First-principles data

Formula, Space group, measured, Method, Result
Hg2P2Se6, P-1, "Hg2P2Se6 (monoclinic, C2/c): density = 6.15 g/cm³ (calculated from X-ray cell)", rev-vdW-DF2, density 6.05 g/cm³; energy above competing phases -15 meV/atom
In2HgSe2, R-3m, -, r²SCAN+rVV10, net magnetic moment 0.0 μB/atom
TlPtK, Pnma, -, r2SCAN meta-GGA, volume 26 Å³/atom
Be2Pt2IrNd, Cmmm, -, r²SCAN+rVV10, density 13.78 g/cm³; energy above competing phases -24 meV/atom; states at Fermi level 0.33 per eV per atom